Computed values

[r2SCAN] Ni3B (Pnma), (301) surface, no spin: surface energy σ = 2.71 J/m2
[r2SCAN+rVV10] Ba4AgAsSe2 (P4/mmm), (100) surface: surface energy σ = 0.43 J/m2
[r2SCAN] NiCuBi₂ (011̄2) surface (P3̄m1, no. 164), no spin: surface energy σ = 0.71 J/m2
[r2SCAN+rVV10] CuBS₂ (010) surface (Pca2₁, no. 29): surface energy σ = 0.47 J/m2
[r2SCAN+U] Ni₇Ga₂O₁₀ (101) surface (P1, no. 1) (remark: may be polar): surface energy σ = 1.49 J/m2
[r2SCAN] BeSiN2 (P-4m2), (001) surface: surface energy σ = 2.90 J/m2
[r2SCAN] Ni₃Al₂Si₃ (100) surface (P4/nmm, no. 129), no spin: surface energy σ = 1.54 J/m2
[r2SCAN] Al₂V₃O₈ (100) surface (P4₃2₁2, no. 96): surface energy σ = 1.23 J/m2
[r2SCAN] KLiSiAs₂ (001) surface (Fddd, no. 70) (remark: may be polar): surface energy σ = 0.71 J/m2
[r2SCAN] CsMgPO₄ (cesium magnesium phosphate) (Pnma, no. 62), (001)-oriented surface: surface energy σ = 0.61 J/m2
[r2SCAN] Pb2Ir2O7 (Fd-3m), (110) surface: surface energy σ = 1.57 J/m2
[r2SCAN] FeSi-type osmium monosilicide (221) surface (P2₁3, no. 198) (remark: may be polar): surface energy σ = 2.54 J/m2